Q: What does DFT (LDA) give for β′-AgZn [#221] (remark: without LO-TO splitting)?
A: The highest Γ-point phonon frequency is 169 cm⁻¹.

Q: What does DFT-PBEsol give for Zn3CdSn2O8 [Pm] (-1.2% uniaxial strain along [001])?
A: The a-axis lattice constant is 5.344 angstrom, the b is 3.288 angstrom, the c lattice constant is 9.508 angstrom, the crystal density is 6.701 g/cm3, the average distance from each atom to its closest neighbor is 1.990 angstrom and the shortest bond length from Cd to its first coordination sphere is 2.084 angstrom.

Task: estimate the DFT-PBE result for CdZnTe2 [R3m] (-2% biaxial strain in the (0001) plane).
Answer: electron band mass 0.07 m₀

Q: What does PBE+U give for Cs$_{3}$MgCo$_{2}$F$_{9}$ [#194]?
A: The a-axis lattice constant is 6.151 angstrom and the c lattice constant is 14.85 angstrom.

Task: estimate the DFT (LDA) result for Mg$_{2}$TiSiO$_{6}$ [#8] (remark: doubtful).
Answer: hole effective mass (harmonic mean over directions) 3.828 m₀

Experiment gives Ge3N4 (γ, spinel, Fd-3m) a shear modulus of 141 GPa (nanoindentation).
Q: What does DFT-PBEsol give for Ge$_{3}$N$_{4}$ [#220]?
A: The Hill-averaged shear modulus G$_{H}$ is 100.7 GPa, the Young's modulus (Voigt–Reuss–Hill average) is 256.6 GPa, the stiffness matrix element C11 is 263.0 GPa, the stiffness matrix element C12 is 152.8 GPa and the stiffness matrix element C44 is 150.6 GPa.

Task: estimate the vdW-DF result for In$_{2}$Ga$_{3}$P$_{5}$ [#5].
Answer: V/N 24.3 Å3/atom

Q: What does DFT-PBE give for GaAlP$_{2}$ [#115] (under uniaxial strain of -1.5% in the [100] direction)?
A: The lowest zone-centre optic mode frequency (negative when imaginary) is 121.5 cm⁻¹.

Task: estimate the HSE06@PBE result for PbZnSeTe [#160].
Answer: computed minimum direct band gap 1.296 eV

Q: What does DFT-PBE give for LaBiFe$_{2}$O$_{6}$ [#146] (biaxial ε$_{∥}$ = +1%, (0001) plane)?
A: The largest local spin magnetic moment μ$_{spin}$ is 3.708 μB, the total energy per atom referenced to zero strain is 2.095 meV/atom and the average in-plane normal stress (+ tensile, − compressive) is 2.893 GPa.

Task: estimate the DFT (LDA) result for Ga2SeS [P-6m2].
Answer: V/N 22.2 Å3/atom

Task: estimate the DFT-PBEsol result for hexagonal CrSi$_{2}$ (uniaxially strained by +3% along [0001], zero transverse strain).
Answer: total energy per atom referenced to zero strain 12.91 meV/atom and uniaxial stress σ (positive in tension) 11.50 GPa